Simulation summary

crystal; space group; case; method; remark; result
fluorinated m-ZrO2(-111) with 18.0 F/nm²; -; reaction Zr* + 4 F* + 4 Ga(NMe2)3(g) → Zr vacancy + Zr(NMe2)4(g) + 4 GaF(NMe2)2(g) at a top Zr atom (originally bonded to already come out onto the surface, 6.4 Å from its site, and has 6 F), 1.33 nm² supercell with the surface rebuilt; RPBE//r2SCAN+rVV10; "r2SCAN+rVV10 missed its lab check on which materials etch; the surface has many rebuilt forms, and lower ones may exist; the surface is metastable, as it has a lower form"; overall reaction energy per atom removed 2.59 eV
perovskite-type SrHfO3 incorporating 1 Ga on the Hf sublattice and 1 H in the interstices per 8 formula units; -; lowest-energy config. found, stress σ = 0, s.g. P1; DD-PBE0 on r2SCAN+rVV10 geometries; not checked against measurements; calculated band gap 6.4 eV
tricarbonyl(1,3-cyclohexadiene)ruthenium adsorbed on Si(100)-(2×1), with one Cl on each dimer atom; -; associative (non-dissociative) adsorption at 0.85 nm⁻²; r2SCAN+rVV10; -; shortest nonbonded distance from adsorbate Ru to surface Cl 3.75 Å
anatase TiO2; I41/amd; Ni substitutional on Ti, global-minimum configuration found for each charge state; hybrid DFT (HSE06); "the supercell may bias an open shell's anisotropy; not checked against measurements"; "slope of the formation energy with tensile biaxial strain in the (001) plane (charge -1, Fermi level at the valence band top) -111 meV/%; slope of the formation energy with tensile strain under uniaxial stress along [100] (charge -1, Fermi level at the valence band top) -44 meV/%"
solid VOF3; -; layered structure, space group P21/c, 4 formula units per primitive cell; rev-vdW-DF2; the volume may be wrong, to judge by measurements; "density 3.024 g/cm³; lattice constant along the unique axis 5.150 Å; lowest optical phonon wavenumber at Γ 37 cm-1"
amorphous oxide of Ga and Zn in the atomic ratio 5:1; -; O atom (bonded to 2 Ga and 1 Zn at 1.85 to 1.93 Å), quenched sample no. 1, free of defects; r2SCAN with semicore states; "such values missed their lab check; a learned potential made the glass"; quadrupole coupling C_Q of ¹⁷O 5.80 MHz
bare Ru(0001); -; bis(cyclopentadienyl)dimethylhafnium adsorbed, 1.01 nm² cell; r2SCAN+rVV10; -; "shortest distance from the molecule's C to the surface's Ru 2.18 Å; elongation of the molecule's most stretched C-C bond on adsorption 5 %; net Bader charge of the adsorbed molecule -0.21 e"
α-Al2O3; -; Fe interstitial defect, charge 0, spin 1, about S6 symmetry, nucleus: Al with 6 O at 1.84 to 1.98 Å, 3.68 Å from the atom with the most spin, mean of 6 alike; PBEsol on HSE06 geometries; the isotropic part lacks core polarization; "isotropic ²⁷Al hyperfine coupling a 3.09 MHz; axial ²⁷Al hyperfine coupling b (A∥ = a + 2b) 0.47 MHz"